Compound  System  Functional  Remark  Result
4H-SiC(0001) surface whose top silicon atoms each carry one chemisorbed OH  W atom (in F5W; bonded to 5 F, and to O of the surface) of the adsorbed product of the step O-H* + WF6 → O-WF5* + HF, coverage 1.02 per nm²  r²SCAN on r²SCAN+rVV10 geometries  an idealized termination; the product may have lower forms; less sure, as electrons probably drifted into a level that the hole pulls down  final-state Bader charge of W, including the core-hole charge 3.13 e; extra electrons in the adsorbate's Bader volumes with the core hole relative to the ground state (overestimate of charge transfer) 0.71
bare W(110)  surface W atom (bonded to H and 10 W, and to C of the adsorbate; level with the adsorbate-free surface's top heavy atom) beside the adsorbed product of the step Me* → CH2* + H* (earlier: Me is adsorbed alone), coverage 0.88 per nm²  r²SCAN on r²SCAN+rVV10 geometries  the product may have lower forms  W Bader charge (ground state) 0.20 e; final-state Bader charge of W, including the core-hole charge -0.37 e